Within DFT (LDA), a (112̄0)-oriented surface of CsNa₅Bi₂ intermetallic (P3m1) (slab thickness = 13.6 Å) (remark: doubtful: it includes the strain energy of another functional's geometry) is found to have a surface formation energy of 0.40 J/m^2.

Within HSEsol, a (101)-oriented surface of barium strontium scandium oxide BaSr₂Sc₂O₆ (I4/mmm) (slab thickness = 12.0 Å) (remark: doubtful: it includes the strain energy of another functional's geometry) is found to have a surface formation energy of 0.75 J/m^2.

the (100) B₂CS₃Zr₆ surface (C2/m) (slab thickness = 22.5 Å) was studied in BEEF-vdW (remark: doubtful: it includes the strain energy of another functional's geometry), where its surface formation energy equals 1.30 J/m^2.

The (001) surface of K2UO4 (I4/mmm) (19.8 Å film) was studied in DFT-HSE06, where its surface formation energy equals 0.19 J/m^2.

Within PET-OMat-S (machine-learned potential), a (110)-oriented surface of Fe₂Pd₃Au intermetallic (P4/mmm) (slab thickness = 3.9 Å) is found to have a surface formation energy of 1.57 J/m^2.

Within rev-vdW-DF2, the (101̄1) face-centered cubic gold surface (slab thickness = 12.1 Å) (remark: doubtful: it includes the strain energy of another functional's geometry) is found to have a surface formation energy of 1.05 J/m^2. In experiments on Au (Fm-3m), the mean surface energy is 1.4 J/m² (solid-vapor).

Within PET-OMAD-S (machine-learned potential), the (001) surface of Nb3WMo2 (Imma) (6.8 Å film) is found to have a surface formation energy of 2.82 J/m^2.

Within r2SCAN+rVV10, the (10-10) surface of NiRhF6 (R-3) (5.7 Å film) (remark: doubtful: it includes the strain energy of another functional's geometry) is found to have a surface formation energy of 0.71 J/m^2.

Within DFT-PBEsol, a (100)-oriented surface of barium indium aluminum telluride BaInAlTe₄ (P4/nbm) (slab thickness = 12.8 Å) is found to have a surface formation energy of 0.22 J/m^2.

Within PET-OMat-S (machine-learned potential), a (100)-oriented surface of chromium phosphide (CrP) (I4₁md) (slab thickness = 6.0 Å) is found to have a surface formation energy of 2.27 J/m^2.

Within MACE-MPA-0 (machine-learned potential), a (110)-oriented surface of Hf₅CuZn₄ intermetallic (P4/mmm) (slab thickness = 9.2 Å) is found to have a surface formation energy of 1.60 J/m^2.

A (010)-oriented surface of strontium calcium oxide SrCa₅O₆ (C2/m) (slab thickness = 5.1 Å) was studied in rigid-ion Morse (force field), where its surface formation energy equals 1.50 J/m^2.

the (311) L1₂-ordered AgPt₃ surface (slab thickness = 3.6 Å) was studied in DFT-PBEsol, where its surface formation energy equals 1.93 J/m^2.

A (010)-oriented surface of Pd₆Ag₅Bi intermetallic (Cmmm) (slab thickness = 6.2 Å) was studied in DFT-HSE06 (remark: doubtful: it includes the strain energy of another functional's geometry), where its surface formation energy equals 1.08 J/m^2.

Within DFT (LDA), a (010)-oriented surface of NpPt intermetallic (Cmcm) (slab thickness = 15.4 Å) is found to have a surface formation energy of 1.40 J/m^2.

Within PET-OMat-S (machine-learned potential), a (112̄0)-oriented surface of vanadium zinc nitride V₂ZnN (R3̄m) (slab thickness = 7.1 Å) is found to have a surface formation energy of 2.10 J/m^2.

The (001) surface of CsInBr2 (C2/c) (13.3 Å film) was studied in DFT-PBEsol, where its surface formation energy equals 0.06 J/m^2.

Within BLYP, the (001) surface of Ba2Cu4Zn5 (C2/m) (12.4 Å film) (remark: doubtful: it includes the strain energy of another functional's geometry) is found to have a surface formation energy of 0.66 J/m^2.

The (110) surface of TiTaWAl (P4mm) (11.5 Å film) was studied in optB88-vdW (remark: doubtful: it includes the strain energy of another functional's geometry), where its surface formation energy equals 2.37 J/m^2.

A (112̄0)-oriented surface of La₂Zr₃Zn₂ intermetallic (R3m) (slab thickness = 7.6 Å) was studied in MACE-MPA-0 (machine-learned potential), where its surface formation energy equals 0.97 J/m^2.

Within DFT (LDA), the (100) S₅SeZn₆ surface (C2) (slab thickness = 5.7 Å) (remark: doubtful: it includes the strain energy of another functional's geometry) is found to have a surface formation energy of 0.66 J/m^2.

Within DFT (LDA), a (110)-oriented surface of Pd₅Ni intermetallic (P4/mmm) (slab thickness = 7.7 Å) (remark: doubtful: it includes the strain energy of another functional's geometry) is found to have a surface formation energy of 2.30 J/m^2.

Within DFT-PBEsol, a (112̄0)-oriented surface of lithium copper chloride Li₃CuCl₄ (R3m) (slab thickness = 3.8 Å) is found to have a surface formation energy of 0.20 J/m^2.

The (010) surface of TiTaAl4 (Cmcm) (18.2 Å film) was studied in DFT-r2SCAN, where its surface formation energy equals 1.88 J/m^2.

The (110) surface of MgHfNiZn (F-43m) (6.7 Å film) was studied in HISS+SOC (remark: doubtful: it includes the strain energy of another functional's geometry), where its surface formation energy equals 1.57 J/m^2.

A (010)-oriented surface of cesium tin zinc telluride Cs₂SnZn₂Te₄ (C2/m) (slab thickness = 9.0 Å) was studied in DFT-HSE06, where its surface formation energy equals 0.19 J/m^2.

A (110)-oriented surface of VNi₅ intermetallic (C2/m) (slab thickness = 12.5 Å) was studied in N12 (remark: doubtful: it includes the strain energy of another functional's geometry), where its surface formation energy equals 2.68 J/m^2.

Within DFT-HSE06, the (100) triclinic iridium ditelluride surface (slab thickness = 9.1 Å) (remark: doubtful: it includes the strain energy of another functional's geometry) is found to have a surface formation energy of 0.88 J/m^2.

A (010)-oriented surface of Au₈Ag₃Al₂ intermetallic (Cmmm) (slab thickness = 7.5 Å) was studied in DFT (LDA) (remark: doubtful: it includes the strain energy of another functional's geometry), where its surface formation energy equals 1.52 J/m^2.

Within PET-MAD-S 1.6 (machine-learned potential), the (10-11) surface of Au4In2Sb (R-3m) (6.2 Å film) is found to have a surface formation energy of 0.55 J/m^2.

the (100) BiCa₂CdSb surface (Cmc2₁) (slab thickness = 9.3 Å) was studied in HISS (remark: doubtful: it includes the strain energy of another functional's geometry), where its surface formation energy equals 0.80 J/m^2.

Within DFT-r2SCAN, the (100) CaFeNP surface (P4/nmm) (slab thickness = 5.4 Å) is found to have a surface formation energy of 1.68 J/m^2.